{"compound": "gas-phase dissociative ionization e⁻ + W(CO)4(PMe3) → W(CO)4⁺ + PMe3 + 2 e⁻", "method": "ωB97M-V//ωB97X-D3(BJ)", "remark": "not checked against measurements; far from the other functionals", "thermodynamic energy threshold E_thr at 0 K [eV]": 9.99}
{"compound": "the gas-phase dissociative electron attachment e⁻ + AlCl3(NMe3) → AlCl2(NMe3) + Cl⁻", "method": "CCSD(T)//ωB97X-D3(BJ)", "remark": "not checked against measurements", "thermodynamic energy threshold E_thr at 0 K [eV]": 1.89}
{"compound": "gas-phase ion-pair formation e⁻ + Se(OH)(OtBu) → Se(OH)⁻ + OtBu⁺ (rearranged) + e⁻", "method": "r2SCAN-D4//ωB97X-D3(BJ)", "remark": "not checked against measurements", "thermodynamic energy threshold E_thr at 0 K [eV]": 6.62}
{"compound": "gas-phase dissociative ionization e⁻ + HfCl3(OEt) → HfCl3 + OEt⁺ (rearranged) + 2 e⁻", "method": "CCSD(T)//ωB97X-D3(BJ)", "remark": "not checked against measurements", "thermodynamic energy threshold E_thr at 0 K [eV]": 11.78}
{"compound": "gas-phase ion-pair formation e⁻ + ZrCp(OH)2 → Zr(OH)2⁺ + Cp⁻ + e⁻", "method": "CCSD(T)//ωB97X-D3(BJ)", "remark": "not checked against measurements", "thermodynamic energy threshold E_thr at 0 K [eV]": 9.06}
{"compound": "the gas-phase dissociative electron attachment e⁻ + WF4Cl2 → WF3Cl2⁻ + F", "method": "CCSD(T)//ωB97X-D3(BJ)", "remark": "not checked against measurements; some of this molecule's thresholds have a large triples correction", "thermodynamic energy threshold E_thr at 0 K [eV]": 1.30}
{"compound": "gas-phase ion-pair formation e⁻ + Sc(OH)(OEt)2 → Sc(OH)(OEt)⁺ + OEt⁻ + e⁻", "method": "CCSD(T)//ωB97X-D3(BJ)", "remark": "not checked against measurements", "thermodynamic energy threshold E_thr at 0 K [eV]": 9.24}
{"compound": "the gas-phase dissociative ionization e⁻ + YCl3(py) → YCl3 + pyridine⁺ + 2 e⁻", "system": "py: pyridine", "method": "r2SCAN-D4//ωB97X-D3(BJ)", "remark": "not checked against measurements", "thermodynamic energy threshold E_thr at 0 K [eV]": 10.44}
{"compound": "gas-phase dissociative ionization e⁻ + BMe2(acac) → BMe(acac) + CH3⁺ + 2 e⁻", "system": "acac: acetylacetonato", "method": "ωB97M-V//ωB97X-D3(BJ)", "remark": "not checked against measurements", "thermodynamic energy threshold E_thr at 0 K [eV]": 12.04}
{"compound": "gas-phase dissociative ionization e⁻ + Sc(OH)(OEt)2 → Sc(OEt)2⁺ + OH + 2 e⁻", "method": "r2SCAN-D4//ωB97X-D3(BJ)", "remark": "not checked against measurements", "thermodynamic energy threshold E_thr at 0 K [eV]": 10.77}
{"compound": "gas-phase dissociative electron attachment e⁻ + Mo(allyl)(CO)2 → Mo(CO)2 + allyl⁻", "method": "CCSD(T)//ωB97X-D3(BJ)", "remark": "not checked against measurements; some of this molecule's thresholds have a large triples correction; a ground state's spin is unsure", "thermodynamic energy threshold E_thr at 0 K [eV]": 2.61}
{"compound": "gas-phase ion-pair formation e⁻ + Cu(acac)(py) → Cu(py)⁺ + acac⁻ + e⁻", "system": "acac: acetylacetonato, py: pyridine", "method": "B2GP-PLYP-D3(BJ)//ωB97X-D3(BJ)", "remark": "not checked against measurements", "thermodynamic energy threshold E_thr at 0 K [eV]": 6.89}